We ran LAK on r2SCAN geometries on an In atom (with a share of the trapped electrons; neighbours O at 2.12, 2.13, 2.14 and 2.18 Å; nearest metal In at 3.08 Å; 1.67 Å from the defect) at an O vacancy (charge 0; the missing O was bonded to 2 In and 1 Ga; nearest metals In at 1.7 Å, In at 1.8 Å, Ga at 2.4 Å, Ga at 3.5 Å and In at 3.7 Å) in amorphous InGaZnO4 (cooled at 270 K/ps) (remark: such values missed their lab check, which had only other elements; a learned potential made the glass; includes a lasting rearrangement of the glass) and found that its indium-115 quadrupolar coupling C_Q is 135 MHz and its electric field gradient asymmetry parameter is 0.33.